DFT results

- a-Ga-Zn-O (cation ratio Ga:Zn = 5:1), Ga atom (bonded to 5 O; to 4 O without the defect; 2.61 Å from the defect) at interstitial H (charge -1; as a hydroxyl; nearest metals Ga at 2.3 Å, Ga at 2.4 Å, Ga at 2.6 Å, Zn at 2.7 Å and Ga at 3.1 Å): HSE06 on r²SCAN geometries (remark: such values missed their lab check; a learned potential made the glass; metals trap two of the electrons) ⁷¹Ga quadrupolar coupling constant C_Q -22.6 MHz
- amorphous In-Ga oxide (In:Ga = 1:5), Ga atom (with a share of the trapped electrons; neighbours O at 1.88, 1.91 and 1.93 Å; nearest metal In at 2.63 Å; 2.63 Å from the defect) at interstitial H (charge -1; as a hydroxyl; nearest metals Ga at 2.5 Å, Ga at 2.5 Å, Ga at 2.6 Å, Ga at 2.6 Å and Ga at 2.9 Å): HSE06 on r²SCAN geometries (remark: such values missed their lab check; a learned potential made the glass; metals trap two of the electrons, and in HSE06 such forms are almost never as stable as charge +1; includes a lasting rearrangement of the glass) ⁷¹Ga quadrupolar coupling constant C_Q -31.3 MHz, asymmetry η_Q of the quadrupole coupling tensor 0.29